Within vdW-DF2, PH3 adsorbate on the clean (111) surface of copper (1.14 intact molecules per nm²) is found to have a minimum P-Cu distance between adsorbate P and surface Cu of 2.37 Å.